Computed values

Calculations on gallium niobate (Pnc2) with r²SCAN yield a B/G ratio of 2.71, a longitudinal sound velocity of 7.11 km/s, a transverse speed of sound of 3.54 km/s, an average sound speed v_avg of 3.97 km/s, a Debye temperature of 537 K and a lower limit of lattice thermal conductivity of 1.6 W m⁻¹ K⁻¹. Calculations on Au12Pd5Sr2 (R-3m) with r²SCAN (remark: metallic, and in good metals electrons carry most of the heat) yield a B/G ratio of 3.77, a longitudinal sound velocity of 3.44 km/s, a transverse speed of sound of 1.52 km/s, an average sound speed v_avg of 1.72 km/s, a Debye temperature of 192 K and a lower limit of lattice thermal conductivity of 0.51 W m⁻¹ K⁻¹. With r²SCAN, we obtain for Al3ZnCr8 (P4/mmm) (remark: metallic, and in good metals electrons carry most of the heat) a B/G ratio of 1.01, a longitudinal sound velocity of 6.68 km/s, a transverse speed of sound of 4.37 km/s, an average sound speed v_avg of 4.79 km/s, a Debye temperature of 599 K and a lower limit of lattice thermal conductivity of 1.5 W m⁻¹ K⁻¹. With r²SCAN, we obtain for ordered Hf0.5Zr1.5N (P-3m1) (remark: metallic, and in good metals electrons carry most of the heat) a B/G ratio of 1.99, a longitudinal sound velocity of 5.74 km/s, a transverse speed of sound of 3.15 km/s, an average sound speed v_avg of 3.51 km/s, a Debye temperature of 414 K and a lower limit of lattice thermal conductivity of 1.0 W m⁻¹ K⁻¹. Calculations on Sc4Ni2PtAu (R-3m) with r²SCAN (remark: metallic, and in good metals electrons carry most of the heat) yield a B/G ratio of 2.77, a longitudinal sound velocity of 4.66 km/s, a transverse speed of sound of 2.30 km/s, an average sound speed v_avg of 2.58 km/s, a Debye temperature of 298 K and a lower limit of lattice thermal conductivity of 0.77 W m⁻¹ K⁻¹. Calculations on SnNi4Mg (F-43m) with r²SCAN (remark: metallic, and in good metals electrons carry most of the heat) yield a B/G ratio of 3.06, a longitudinal sound velocity of 5.25 km/s, a transverse speed of sound of 2.51 km/s, an average sound speed v_avg of 2.82 km/s, a Debye temperature of 356 K and a lower limit of lattice thermal conductivity of 1.0 W m⁻¹ K⁻¹. Calculations on AlCu2LaGe (P4/nmm) with r²SCAN (remark: metallic, and in good metals electrons carry most of the heat) yield a B/G ratio of 1.70, a longitudinal sound velocity of 5.15 km/s, a transverse speed of sound of 2.95 km/s, an average sound speed v_avg of 3.28 km/s, a Debye temperature of 371 K and a lower limit of lattice thermal conductivity of 0.89 W m⁻¹ K⁻¹. With r²SCAN, we obtain for Ta6W5Mo (Immm) (remark: metallic, and in good metals electrons carry most of the heat) a B/G ratio of 3.46, a longitudinal sound velocity of 4.50 km/s, a transverse speed of sound of 2.06 km/s, an average sound speed v_avg of 2.32 km/s, a Debye temperature of 270 K and a lower limit of lattice thermal conductivity of 0.73 W m⁻¹ K⁻¹. With r²SCAN, we obtain for IrRhRuV (Pmmm) (remark: metallic, and in good metals electrons carry most of the heat) a B/G ratio of 1.70, a longitudinal sound velocity of 6.36 km/s, a transverse speed of sound of 3.65 km/s, an average sound speed v_avg of 4.06 km/s, a Debye temperature of 507 K and a lower limit of lattice thermal conductivity of 1.3 W m⁻¹ K⁻¹. With r²SCAN+rVV10, we obtain for stannite SnCdAg2Se4 a B/G ratio of 4.68, a longitudinal sound velocity of 3.44 km/s, a transverse speed of sound of 1.40 km/s, an average sound speed v_avg of 1.59 km/s, a Debye temperature of 156 K and a lower limit of lattice thermal conductivity of 0.38 W m⁻¹ K⁻¹. Calculations on C18H26K2N2O4S4 (P-1) with r²SCAN+rVV10 yield a B/G ratio of 1.80, a longitudinal sound velocity of 4.34 km/s, a transverse speed of sound of 2.46 km/s, an average sound speed v_avg of 2.73 km/s, a Debye temperature of 374 K and a lower limit of lattice thermal conductivity of 1.1 W m⁻¹ K⁻¹. Calculations on AuPd5Sc2 (Pbam) with r²SCAN (remark: metallic, and in good metals electrons carry most of the heat) yield a B/G ratio of 2.16, a longitudinal sound velocity of 4.94 km/s, a transverse speed of sound of 2.64 km/s, an average sound speed v_avg of 2.95 km/s, a Debye temperature of 349 K and a lower limit of lattice thermal conductivity of 0.90 W m⁻¹ K⁻¹.